Calculated properties

## MgInAlTe₄ (I4̄, No. 82), gallium substitutional on indium (Ga_In), 1 out of 5
DFT-LDA results
remark: doubtful: it includes the strain energy of another functional's geometry
substitution energy: 0.1 eV

## rock-salt cerium monoxide(001) surface, 7.4 Å thick film
DFT-LDA results
work function Φ: 1.6 eV

## MgWRh₂(110) surface (P4/mmm, No. 123), 4.0 Å thick film
r2SCAN meta-GGA results
surface energy σ: 2.3 J/m2

## CuPtSb(001) surface (Cmce, No. 64), 9.7 Å thick film
DFT (PBEsol) results
N(E) within ~0.2 eV of EF: 0.491 states/eV per atom

## Zr₂TiMo₃N₆ (P312, No. 149), neutral zirconium antisite on the molybdenum site (Zr_Mo) (site 3 of 3), 36-atom supercell
r2SCAN meta-GGA results
N(E) within ~0.4 eV of EF: 0.360 states/eV per atom

## Sn₄Se₃S₂ (Cm, No. 8)
r2SCAN meta-GGA results
crystal density: 5.407 g/cm³
⟨dNN⟩: 2.740 Å
lattice parameter a: 12.88 Å
lattice constant b: 5.735 Å
unit-cell edge length c: 9.115 Å
angle β between the conventional lattice vectors a and c: 135.0 deg

## Y₄Ge₂N(001) surface (I4/mmm, No. 139), 22.6 Å thick film
HSE06 hybrid DFT results
remark: doubtful: it includes the strain energy of another functional's geometry
surface energy σ: 0.9 J/m2

## Ir₃Co₂(101̄1) surface (R3̄m, No. 166), 4.6 Å thick film
DFT (PBEsol) results
surface energy σ: 3.1 J/m2